Calculated properties

r²SCAN+SOC run on PtAgHg3Cu3 (#47) (remark: doubtful: it includes the strain energy of another functional's geometry) finished: ΔH_mix relative to PtHg4Cu3 (Pmmm) and PtAg4Cu3 (Pmmm) = -11.11 meV/atom